Simulation summary

r2SCAN predicts that an O atom (bonded to 3 In; 3.35 Å from the defect) at an O vacancy (charge +2; the missing O was bonded to 3 In; nearest metals In at 2.2 Å, In at 2.6 Å, In at 2.7 Å, In at 3.4 Å and In at 3.7 Å) in amorphous-phase In₂O₃ (remark: such values missed their lab check; a learned potential made the glass; includes a lasting rearrangement of the glass) has a ¹⁷O quadrupolar coupling constant C_Q of 4.74 MHz and an electric field gradient asymmetry parameter of 0.46. RPBE//rev-vdW-DF2 predicts that the loss of one H atom from adsorbed SiH(CH₃)₃ to the Co(0001) surface, leaving Si(CH₃)₃* and H* (remark: the path may rise further; it probably has a faster way to split; only an estimate, as no saddle converged; the reactant is unbound in this method, so this means little) has a forward activation barrier from the adsorbed reactant of 0.69 eV. PBEsol predicts that the band of the rock of CH3 bonded to N (mixed with the rock of CH3 bonded to C; the lower in wavenumber of 2 such; 4 modes per cell) at the reacting site before the step O-H* + O-Hf(NEtMe)3* → (O)2Hf(NEtMe)2* + HNEtMe (earlier: Hf(NEtMe)4 binds at O-H and loses NEtMe as HNEtMe) on OH-terminated amorphous SiO₂ (4.1 OH nm⁻²) (1.5 nm² per periodic cell) (remark: not checked against measurements; one small patch, and a learned potential made the glass) has an IR intensity per cell with the field normal to the surface of 3.7 km/mol. HSE06-D3(BJ)//r²SCAN+rVV10 predicts that the reaction Mo(cht)(CO)3 → Mo(cht)(CO)2* + CO (Mo(cht)(CO)3 = tricarbonyl(cycloheptatriene)molybdenum) at a full inhibitor layer of acetylacetone (enol) (bound by Hacac + OH* → C5H7O2* + H2O; 3.6 per nm²), less one molecule per cell, on a-Al₂O₃ with a surface OH coverage of 7.2 per nm² (in-plane cell area 1.11 nm²) (remark: not checked against measurements; a lower path may exist; an unconfirmed saddle; one patch of a glass that a learned potential made; the slab has a lower form) has an energy of the transition state with respect to the separated reactants of 2.19 eV, an activation barrier from the adsorbed state of 2.92 eV and a change in transition-state energy on inhibition, inhibited minus uninhibited, most favourable site on each surface of 1.92 eV. RPBE//r²SCAN+rVV10 gives the reaction Al* + 3 F* + 2 pyridine(g) → AlF3(py)2(g) (py = pyridine) at the added Al atom (originally bonded to 5 F) on α-AlF₃ (011̄2) surface with one additional AlF₃ unit on it (1.92 nm² slab cell) (remark: not checked against measurements) an overall reaction energy per atom removed of -0.12 eV. LAK on r²SCAN geometries predicts that an O atom (bonded to 1 Ga and 2 Zn at 1.86 to 1.98 Å) in amorphous gallium zinc oxide with an atomic Ga:Zn ratio of 1:1 (quenched structure 2, no defects) (remark: such values missed their lab check; a learned potential made the glass) has a ¹⁷O quadrupolar coupling constant C_Q of 5.05 MHz. RPBE//rev-vdW-DF2 predicts that the reaction Ir(EtCp)(cod)(g) + 2 chd(g) → Ir(s) + cyclo[C(CHCH3)CHCHCHCH](g) + 10/3 C6H6(g) + 9/2 H2(g) (chd: 1,3-cyclohexadiene, cod: 1,5-cyclooctadiene) (remark: this method missed its lab check, putting depositions too far uphill) has an electronic energy change of the reaction, ΔE of 0.16 eV, a Gibbs free energy change at 200 °C for gaseous reactants and products each at 1 bar of -4.67 eV, a Gibbs free energy change at 300 °C for gaseous reactants and products each at 1 bar of -5.47 eV and a Gibbs free energy change at 400 °C for gaseous reactants and products each at 1 bar of -6.28 eV. r²SCAN + T-matrix and Boltzmann transport predicts that a Pd-on-C substitution in 3C-CSi (space group F4̄3m, #216) (charge +2, defect conc. 1E20 cm-3, w/o free-carrier scattering) (remark: this method missed its lab check on dopants that give free carriers; the defect's scattering is probably a little low; may not be converged in the phonon mesh) has a lattice thermal conductivity (T = 300 K, boundary mean free path Λb = 20 nm) of 29.5 W/mK, a lattice thermal conductivity (T = 300 K, boundary mean free path Λb = 100 nm) of 66.2 W/mK and a lattice thermal conductivity (T = 300 K, boundary mean free path Λb = 1000 nm) of 114 W/mK. HSE06 predicts that the complex formed by a Si vacancy and H in an interstitial position in diamond cubic Si (space group Fd3̄m, #227) (charge 0, spin 1/2, about Cs symmetry, nucleus: Si with 3 Si at 2.35 to 2.49 Å, 3.72 Å from the atom with the most spin, mean of 2 alike) (remark: the isotropic part lacks core polarization) has a ²⁹Si principal hyperfine coupling constant (smallest in magnitude) of -24.3 MHz, a ²⁹Si principal hyperfine coupling constant (intermediate in magnitude) of -25.8 MHz and a ²⁹Si A-tensor eigenvalue of greatest magnitude of -30.5 MHz. r2SCAN predicts that oxygen vacancy (V_O) in low-density amorphous InGaZnO₄ (ρ = 4.75 g/cm³) (O–(2 In, 1 Zn) sites, mean value) (remark: a learned potential made the glass; not checked against measurements) has a ΔE relative to the O-site average, q = +2 of -0.16 eV. transition-state theory on rev-vdW-DF2//r²SCAN+rVV10 (no better than guessing on published processes) predicts that the initial uptake of MoCl5 after the inhibitor benzaldehyde (100 Pa; a full layer wherever it stays) on bare W(110) versus amorphous Si₃N₄ with 4.3 NH₂ and 4.3 NH per nm² (precursor pressure at the surface 10 Pa) (remark: this method missed its lab check on sticking probabilities; first steps on ideal surfaces, not a film's selectivity; one patch of a glass that a learned potential made; the slab has a lower form; this approach missed its lab check on selectivity; uptake on Si3N4 may be too high; uptake on W(110) may be too high) has a log10 of the uptake rate ratio of W(110) to Si₃N₄ at 250 °C of -0.6. PBEsol predicts that the Σ31 (51-60)[0001] symmetric tilt grain boundary in hcp Ru (remark: not checked against measurements; a lower structure may exist) has a W_sep of 5.25 J m⁻².